Simulation summary

We ran HSE06 on r2SCAN geometries on an H atom (of a hydroxyl; nearest O at 0.974 and 2.03 Å; its O has Ga at 1.93 Å (which has 4 O), In at 2.22 Å (5 O)) at interstitial H (charge -1; as a hydroxyl; nearest metals In at 2.6 Å, Ga at 2.6 Å, Ga at 3.1 Å, In at 3.3 Å and Ga at 3.4 Å) in InGaZnO4 (amorphous, low density, 5.53 g/cm³) (remark: such values missed their lab check, which had only other elements; a learned potential made the glass; metals trap two of the electrons, and in HSE06 such forms are almost never as stable as charge +1) and found that its ²H quadrupole coupling constant C_Q is 0.273 MHz and its electric field gradient asymmetry parameter is 0.08.